Calculated properties

aqueous Al–P oxidation reaction between Br₂ and the Al(OH)₂(H₂O)–PH₂ molecular cluster model of AlP, 3 further explicit waters, etchant at 1 mol/L, multistep oxidation / ωB97M-V/SMD//B3LYP-D4 (remark: this method missed its lab check; includes the metal's uptake of water; the metal may hold too few waters) / reactant complex (RC) electronic energy relative to infinitely separated reactants: -63.4 kJ mol⁻¹ / electronic energy of the intermediate relative to the separated reactants (with the bond whole and no new group other than water on the metal after the oxidant has split): -286.1 kJ/mol / electronic energy ΔE of the product complex referenced to the free reactants: -436.8 kJ mol⁻¹
CO on θ = 0.25 ML O (fcc hollows, 2×2) on Pt(111), coverage 0.94 per nm², reacted: CO2 (with O from the surface, unbound) / rev-vdW-DF2 (remark: not checked against measurements; other products may be lower) / reactive adsorption energy E_ads vs. gas-phase adsorbate (more negative = stronger binding): -2.16 eV
the reaction MoHCp2* → MoCp2* + H* on Si-terminated hexagonal MoSi2(10-11) / rev-vdW-DF2 (remark: this method puts whole depositions too far uphill; the surface itself rearranges) / Δ_rE for separately adsorbed species: -0.78 eV
amorphous In-Ga-Zn-O (In:Ga:Zn = 2:1:2), Ga atom (bonded to 5 O; 3.07 Å from the defect) at an O vacancy (charge +2; the missing O was bonded to 2 In and 1 Zn; nearest metals In at 1.7 Å, In at 2.4 Å, Zn at 2.8 Å, Ga at 3.1 Å and Zn at 3.5 Å) / DFT-r2SCAN (remark: such values missed their lab check; a learned potential made the glass; the sign means little, as η is near 1) / quadrupole interaction constant C_Q of the ⁷¹Ga nucleus: 14.7 MHz / EFG asymmetry parameter η: 0.92
clean β-Ga₂O₃(010), reaction GaCl3(N2H4)* + 3 H* (on O) → Ga vacancy holding 3 H + GaCl3(N2H4)(g) at a top Ga atom (originally bonded to 3 O), 1.37 nm² cell / RPBE//r²SCAN+rVV10 (remark: not checked against measurements; a state may be metastable; the surface is metastable, as it has a lower form) / energy to desorb the etch product: 1.40 eV
reaction Rh(C2H4)2(Cp)* → Rh(C2H4)2* + (Cp)* on Rh(111) precovered with 1.9 (Cp) per nm², 1.57 nm² cell / optB88-vdW//rev-vdW-DF2 (remark: the same calculation in rev-vdW-DF2 missed its lab check on clean surfaces' barriers; only an estimate, as no saddle converged) / reaction barrier measured from the adsorbed reactant: 0.77 eV
gaseous SePhCl, name: chloro(phenyl)selenium / PBE0-D3(BJ)//ωB97X-D3(BJ) (remark: not checked against measurements) / vertical IE: 8.50 eV / adiabatic ionization energy: 8.00 eV / vertical electron affinity EA_v: 0.66 eV / EA (adiabatic): 1.77 eV / vertical detachment energy of the anion: 3.08 eV
individual gallium adatom on the surface of monolayer 1T-ZrS₂ / DFT-PBEsol (remark: the same calculation in r2SCAN+rVV10 missed its lab check on barriers) / lowest hopping diffusion barrier: 0.193 eV
baddeleyite-type HfO₂, Mg_Hf-Nb_Hf associate, charge -2, spin 1/2, about C1 symmetry, nucleus: Nb with 7 O at 1.92 to 2.31 Å, part of the defect and with the most spin / DD-PBE0 on HSE06 geometries (remark: transition-metal guests' couplings missed their lab check; much of the isotropic part may be the PAW potential's error; the PAW potential put a test molecule's isotropic part far off; the orbital term is left out, and may be large) / A_iso(⁹³Nb): -240 MHz
HfSiO₄ (I4₁/amd), Ti_Hf-Hᵢ associate, charge 0, spin 1/2, about C1 symmetry, nucleus: O with 1 H at 0.98 Å, 1 Si at 1.69 Å, 1 Ti at 2.28 Å and 1 Hf at 2.44 Å, 2.28 Å from the atom with the most spin / r²SCAN on HSE06 geometries / ¹⁷O quadrupole coupling constant: -6.03 MHz / ∫(ρ↑ − ρ↓) dV over the atom's Voronoi cell: 0.006 electrons
amorphous indium zinc oxide with an atomic In:Zn ratio of 1:2, In atom (bonded to 4 O; to 5 O without the defect; 2.70 Å from the defect) at an O vacancy (charge 0; the missing O was bonded to 2 In and 2 Zn; nearest metals In at 1.8 Å, Zn at 1.8 Å, Zn at 2.5 Å, In at 2.7 Å and Zn at 3.1 Å) / DFT-r2SCAN (remark: not checked against measurements; a learned potential made the glass; with the core hole its sign may differ) / initial-state ΔBE(In 1s) vs. the In mean in the defect-free film: 0.33 eV / In 1s binding energy shift without final-state effects, relative to the same atom in the absence of the defect: 0.19 eV
dipolar dissociation (DD) channel e + MgCl(NiPr₂) → Cl⁻ + [Mg(NiPr₂)]⁺ + e (gas phase, rearranged cation) / ωB97M-V//ωB97X-D3(BJ) (remark: not checked against measurements) / thermochemical threshold at 0 K: 7.79 eV
hydroxylated α-Al₂O₃(0001) with 15.3 bridging OH per nm², reaction O-H* + TiCp(NMe2)3 → O-Ti(C5H5)(NMe2)2* + HNMe2 (first ligand exchange), 1.37 nm² cell / HSE06-D3(BJ)//r²SCAN+rVV10 (remark: other bonds change too) / calculated thin-slab E_g including surface states after reaction and desorption of any gaseous byproduct: 3.42 eV / highest occupied level of the slab relative to the vacuum level after the reaction and removal of any gaseous product: -5.41 eV / slab LUMO energy relative to vacuum after the reaction step (any gaseous product removed): -1.99 eV
amorphous indium gallium oxide with an atomic In:Ga ratio of 1:5, O atom (bonded to 1 In and 2 Ga at 1.82 to 2.14 Å) (the lower in coupling of 2 such), defect-free, quenched sample 6 / DFT-r2SCAN (remark: such values missed their lab check; a learned potential made the glass) / ¹⁷O quadrupole coupling C_Q (eQV_zz/h): 5.26 MHz / EFG asymmetry parameter η: 0.25
tetragonal rutile SnO₂, v_O, net spin 0 μB at charge +2 and 1 μB at charge +1 / DD-r²SCAN (remark: from an extrapolated curve; such values missed their lab check) / E(q = +1, R_eq of q = +2) − E(q = +1, R_eq of q = +1): 0.89 eV / Huang–Rhys factor for lattice relaxation after the charge-state change +2 → +1, evaluated in charge state +1: 29
the gas-phase dissociative ionization e⁻ + Sn(hmds)(OH) → Sn(OH)⁺ + hmds + 2 e⁻, hmds: bis(trimethylsilyl)amido / B2GP-PLYP-D3(BJ)//ωB97X-D3(BJ) (remark: not checked against measurements) / thermochemical threshold at 0 K: 10.37 eV